1. Rb3TaPoSe3 (R3m): r2SCAN+rVV10 quadrupole coupling size (Ta) 584 MHz, highest NQR line (Ta) 125 MHz, field gradient Vzz (Po) 28.5 ×10²¹ V/m², field gradient's asymmetry (Po) 0.00, field gradient Vzz (Se) 3.75 ×10²¹ V/m², field gradient's asymmetry (Se) 0.11
2. monoclinic LaAuS2 (Pc): r2SCAN+rVV10 formation energy -1.52 eV per atom